Calculated properties

Calculations on the (101) surface of ZrAs2 (Pnma) with DFT (r2SCAN) yield a WF of 4.04 eV.
With DFT (r2SCAN), we obtain for the (011) surface of ScRh2Sn2 (Pmmn) a WF of 3.46 eV.
Calculations on the (103) surface of BaPd5As2 (Immm) with RPBE yield a WF of 3.91 eV.
With DFT (r2SCAN), we obtain for the (001) surface of LaRuGe (P4/nmm) a WF of 2.22 eV.
Calculations on the (110) surface of W3Cr (Fm-3m) with DFT (r2SCAN) yield a WF of 4.91 eV.
With DFT (r2SCAN), we obtain for the (011) surface of MoPd (Pmma) a WF of 4.58 eV.
Calculations on the (11-22) surface of Ti9C2N4 (P-3c1) with DFT-PBEsol yield a WF of 3.65 eV.
With DFT-PBEsol, we obtain for the (211) surface of A15 Mo3Ir a WF of 4.58 eV.
With DFT (r2SCAN), we obtain for the (01-12) surface of Ta6Ni7 (R-3m) a WF of 4.35 eV.
Calculations on the (331) surface of L21 Ir2MnGa with DFT (r2SCAN) yield a WF of 4.90 eV.
With DFT (r2SCAN), we obtain for the (113) surface of W2Mo (Fmmm) a WF of 4.75 eV.
Calculations on the (112) surface of Ta3W2 (I4/mmm) with DFT-PBEsol yield a WF of 4.37 eV.
Calculations on the (11-20) surface of WAlSi (P3212) with DFT (r2SCAN) yield a WF of 4.49 eV.
Calculations on the (110) surface of Ca3AuSn3 (Imm2) with DFT (r2SCAN) yield a WF of 3.61 eV.
Calculations on the (110) surface of Zr3InN (Pm-3m) with DFT (r2SCAN) yield a WF of 3.02 eV.
Calculations on the (221) surface of Ta3Pd (Pm-3n) with DFT (r2SCAN) yield a WF of 3.94 eV.